First-principles data

crystal  symmetry  case  method  remark  result  observed
BaHfP2O8  P-3m1  -  LMBJ  doubtful  hole effective mass (harmonic mean over directions) 2.734 m_e  -
Cs2PbZn2S4  C2/m  -  r2SCAN-L  -  hole effective mass (harmonic mean over directions) 1.272 m_e  -
HfRe2S3Se2Te  Cm, #8  -1.6% biaxial strain in the (001) plane  r2SCAN+rVV10  -  hole effective mass (harmonic mean over directions) 1.506 m_e; strain energy 7.010 meV/atom; mean biaxial stress (tension positive) -3.389 GPa  -
GaBN2  P-6m2, #187  -  r2SCAN+D4  doubtful  hole effective mass (harmonic mean over directions) 0.508 m_e  -
K3SeO4F  I4/mcm, #140  +0.75% shear strain between [100] and [001]  DFT (r2SCAN)  doubtful  hole effective mass (harmonic mean over directions) 3.026 m_e  -
K3AuGe4  Pmmn, #59  -  DFT (r2SCAN)  -  hole effective mass (harmonic mean over directions) 0.493 m_e  -
NaAcPb2S4  Cmme, #67  -  DFT-PBEsol  -  hole effective mass (harmonic mean over directions) 0.502 m_e; energy relative to the I4/mmm ordering 21.84 meV/atom  -
tritin tetroxide (Sn3O4)  P21/c, #14  -0.75% uniaxial strain along [001]  LAK  -  hole effective mass (harmonic mean over directions) 2.364 m_e  -
Zn2SSe  Cm, #8  +0.5% uniaxial strain along [100]  DFT (LDA)  -  hole effective mass (harmonic mean over directions) 0.358 m_e  -
3R-molybdenum diselenide  -  -2% uniaxial strain along [0001]  rev-vdW-DF2  -  hole effective mass (harmonic mean over directions) 0.874 m_e; strain energy 1.418 meV/atom; σ_uniaxial (tensile > 0) -1.013 GPa  MoSe2 (phase not stated): hole mass 0.67 m_e (monolayer, spin-resolved, lighter of two spin-split valence bands)
epsilon-indium sulfide  -  +5.4% shear strain between [11-20] and [1-100]  BEEF-vdW  -  hole effective mass (harmonic mean over directions) 0.682 m_e  -
In7AlN8  Cm, #8  at 8 GPa  mBJ  -  hole effective mass (harmonic mean over directions) 0.445 m_e  -